Computed values

Crystal; System; Method; Remark; ΔG of adsorption at 200 °C and a pressure of 10 Pa, harmonic adsorbate model [eV]; ΔG of adsorption at 300 °C and a pressure of 10 Pa, harmonic adsorbate model [eV]; ΔG of adsorption at 400 °C and a pressure of 10 Pa, harmonic adsorbate model [eV]
SiCl3OCH(CH2N(CH3)2)(CH3) adsorbed on Ni/Si-terminated NiSi(010) (axes b < a < c); -; optB88-vdW//rev-vdW-DF2; "the same calculation in rev-vdW-DF2 missed its lab check on binding energies; the surface itself rearranges"; 0.03; 0.33; 0.63
SiHI3 on Si-terminated HfSi(210) (b < c < a setting); -; optB88-vdW//rev-vdW-DF2; "the same calculation in rev-vdW-DF2 missed its lab check on binding energies; an adsorbate has partly split; some starts fell apart, so it may be short-lived"; -1.22; -0.96; -0.70
AlHI2 adsorbed on Al-terminated D023-ZrAl3(110); -; rev-vdW-DF2; this method missed its lab check on binding energies; -1.20; -0.93; -0.66
SiF3N(CH3)2 surface species on a Mo5Si3(110) slab with silicon termination; -; rev-vdW-DF2; this method missed its lab check on binding energies; 0.78; 1.02; 1.27
CH3OH surface species on a NiAl(100) slab with aluminum termination; -; RPBE//rev-vdW-DF2; the same calculation in rev-vdW-DF2 missed its lab check on binding energies; 0.67; 0.91; 1.14
CH2NH adsorbed on the Al/Ru-terminated RuAl(110) surface; -; r²SCAN+rVV10//rev-vdW-DF2; "the same calculation in rev-vdW-DF2 missed its lab check on binding energies; the slab's lower magnetic state isn't used"; -0.88; -0.61; -0.34
AlF surface species on a Ni2Al3(10-11) slab with aluminum termination; -; rev-vdW-DF2; this method missed its lab check on binding energies; -0.86; -0.62; -0.40
C6H6 adsorbed on the Si/Ti-terminated Ti5Si3(0001) surface; -; RPBE//rev-vdW-DF2; "the same calculation in rev-vdW-DF2 missed its lab check on binding energies; the program warned about an electronic state"; 0.84; 1.10; 1.35
AlH2(Me-amd) adsorbed on Al/Cu-terminated θ-CuAl2(101); Me-amd: N,N'-dimethylacetamidinate; rev-vdW-DF2; this method missed its lab check on binding energies; -0.03; 0.28; 0.60
CH3C(CH2)CH3 adsorbed on the Hf/N-terminated HfN(100) surface; -; rev-vdW-DF2; this method missed its lab check on binding energies; 0.31; 0.57; 0.82
Al(CH3)Cl2 on Rh(100); -; r²SCAN+rVV10//rev-vdW-DF2; "the same calculation in rev-vdW-DF2 missed its lab check on binding energies; some starts fell apart, so it may be short-lived"; -1.42; -1.16; -0.90
adsorbed Zn(C2H5)(acac) on the platinum (111) surface; acac: acetylacetonate; rev-vdW-DF2; "this method missed its lab check on binding energies; a bond is so stretched that an adsorbate may be little more than its pieces; a pose with a barely broken bond is lower; some starts fell apart, so it may be short-lived"; -0.90; -0.57; -0.25
Ru(dmbd)(CO)3 adsorbed on Ru(10-15); dmbd: 2,3-dimethylbutadiene; r²SCAN+rVV10//rev-vdW-DF2; the same calculation in rev-vdW-DF2 missed its lab check on binding energies; -4.10; -3.78; -3.46
CH2CHNCCH2 adsorbed on the Co/Si-terminated CoSi2(110) surface; -; optB88-vdW//rev-vdW-DF2; "the same calculation in rev-vdW-DF2 missed its lab check on binding energies; the surface itself rearranges"; -1.34; -1.01; -0.67
Al(hfac)I2 adsorbed on Al/Cu-terminated η2-CuAl(001) (axes b < c < a); hfac: hexafluoroacetylacetonate; r²SCAN+rVV10//rev-vdW-DF2; the same calculation in rev-vdW-DF2 missed its lab check on binding energies; -1.68; -1.36; -1.05
SiFI3/C54-TiSi2(131) (Si/Ti-terminated, axis convention a < b < c); -; RPBE//rev-vdW-DF2; "the same calculation in rev-vdW-DF2 missed its lab check on binding energies; an adsorbate has partly split; close to its periodic image, so may depend on the cell's size; some starts fell apart, so it may be short-lived"; 0.18; 0.44; 0.70